Simulation summary

O2 Sc2 Se1 (P6₃/mmc)
functional: DFT (r2SCAN)
formation energy: -3.2 eV/atom

K2HfI6 (R-3)
functional: r²SCAN+rVV10
formation energy: -1.3 eV/atom